Calculated properties

DFT-r2SCAN gives a Ga atom (bonded to 4 O; to 5 O without the defect; 3.88 Å from the defect) at interstitial H (charge -1; as H on metal; nearest metals Zn at 1.7 Å, Zn at 1.8 Å, In at 2.2 Å, Zn at 2.5 Å and In at 3.2 Å) in amorphous InGaZnO4 (remark: not checked against measurements; a learned potential made the glass; usually not the lowest form at this charge; without the cell's charged background, about 0.2 eV higher per unit of positive charge; with the core hole its sign may differ) an initial-state Ga 1s binding-energy shift (relative to its element's mean in the defect-free film) of -0.04 eV and an initial-state Ga 1s binding-energy shift (relative to the same atom without the defect) of -0.14 eV. r2SCAN on r2SCAN+rVV10 geometries gives the reaction Si-O + CH3OH → Si-OCH3 + H-O of one molecule with one Si-O bond in glassy SiO2 (at one 1.62 Å bond picked as typical, with the attacked Si bonded to 4 O, and the leaving O to 2 Si at an angle of 142° to the bond) (remark: not checked against measurements; a learned potential made the glass) an energy of the molecule beside the bond before it reacts (relative to the free gas and the empty glass) of -0.20 eV.